At the PBEsol level, SrCa₂Zn₂Ga₇ (R-3m, No. 166) shows a near-Fermi-level density of states (DOS, window half-width ≈ 0.4 eV) of 0.344 states/eV per atom, a shear modulus (VRH average) of 33.64 GPa, a Young's modulus (Voigt–Reuss–Hill average) of 84.47 GPa, a single-crystal elastic constant C11 of 97.81 GPa, a single-crystal elastic constant C12 of 30.44 GPa and a single-crystal elastic constant C13 of 40.00 GPa.